{"formula": "monoclinic HfO₂", "case": "nitrogen at an interstitial site (Nᵢ), charge +3, C1 symmetry, local vibrational mode: the 2nd highest of 3, mainly a stretch of O-N", "xc": "RPBE at r2SCAN's lattice", "remark": "its lab check passed, but had no case like this", "harmonic wavenumber [1/cm]": 1122}
{"formula": "anion dissociation (CH₃CF₂⁻ → CH₃CF⁻ + F, gas phase)", "case": "parent molecule: 1,1-difluoroethyl radical", "xc": "ωB97M-V//ωB97X-D3(BJ)", "remark": "not checked against measurements", "E_diss at 0 K [eV]": 5.14}
{"formula": "amorphous indium-gallium oxide (3:1 In:Ga)", "case": "O atom (bonded to 3 In; 3.46 Å from the defect) at an O vacancy (charge +2; the missing O was bonded to 3 In; nearest metals In at 2.3 Å, In at 2.4 Å, In at 2.5 Å, In at 2.8 Å and Ga at 3.7 Å)", "xc": "LAK on r2SCAN geometries", "remark": "such values missed their lab check; a learned potential made the glass", "nuclear quadrupole coupling constant C_Q of ¹⁷O [MHz]": 4.44}
{"formula": "methylated amorphous SiO₂ as a model for SiOCH, with 2.8 Si–CH₃ nm⁻² and 1.4 OH nm⁻²", "case": "reaction O-H* + SiMe2Cl2 → O-SiMe2Cl* + HCl (SiMe2Cl2 = dichlorodimethylsilane), 1.45 nm² supercell, gas pressure 10 Pa", "xc": "transition-state theory on HSE06-D3(BJ)//r2SCAN+rVV10", "remark": "r2SCAN+rVV10 missed its lab check on sticking probabilities; one patch of a glass that a learned potential made; the slab may have a lower form", "Arrhenius activation energy at 250 °C, relative to the adsorbed state [eV]": 1.16, "log10 of the rate constant from the adsorbed state in s⁻¹ at 250 °C": 0.5, "log10 of the backward rate constant (s⁻¹) at 250 °C": -1.3, "log10 of the reaction probability at 250 °C": -10.1}
{"formula": "single Si adatom on C49 HfSi₂(001) with mixed Hf/Si termination", "case": "non-reconstructed surface", "xc": "r2SCAN", "remark": "this method missed its lab check on pure metals' adatoms; a lower path may exist; uses lower magnetic states in which it wasn't relaxed; this ideal face wouldn't be stable in equilibrium", "diffusion barrier Em perpendicular to [100] [eV]": 1.75, "ΔE_mig (⊥ [100], relative to lowest metastable state on path) [eV]": 1.33}
{"formula": "Br adsorbed on clean Ru(0001), coverage 5.3 nm⁻²", "case": "0.76 nm² supercell", "xc": "r2SCAN+rVV10", "remark": "from a provisional projection", "ICOHP_avg(Br–Ru) for fcc-hollow Br adatoms each bound to 3 Ru [eV]": -1.73, "bond order (ICOBI) averaged over the bonds from added Br in a face-centred cubic (fcc) hollow to its 3 Ru neighbours": 0.28}
{"formula": "Mo₅Si₃", "sg": "I4/mcm", "case": "(100)-oriented surface, outer planes as cut: Si2/Mo2/Mo2Si2/Mo2 at depths of 0.0/0.9/1.6/2.4 Å, axes: 9.7 × 9.7 × 4.9 Å", "xc": "rev-vdW-DF2", "remark": "not checked against measurements", "surface energy γ (at mid-range chemical potentials) [J m-2]": 2.40, "surface energy γ (Si-poor limit) [J m-2]": 2.44, "surface energy γ (Si-rich limit) [J m-2]": 2.37}
{"formula": "Ce-doped monoclinic HfO₂ (P21/c) with 12.5% of cation sites substituted", "case": "polar-phase (111) in-plane lattice, ε∥ = 0%, this phase in its lowest-energy epitaxial orientation, single quasirandom Hf₂₈Ce₄O₆₄ supercell", "xc": "r2SCAN+rVV10", "remark": "the monoclinic phase is strongly distorted", "CN_eff(Ce)": 6.4, "mean bond length at Ce sites [Å]": 2.264, "CN_eff(Hf)": 6.2, "mean bond length at Hf sites [Å]": 2.118, "CN_eff(O)": 3.1, "mean bond length at O sites [Å]": 2.133}